DFT results

Within r2SCAN, Pa2NpO7 (R-3m, rhombohedral) is found to have an other spins edge below the valence band top of 1.33 eV and an other spins edge above the conduction band bottom of 0.77 eV.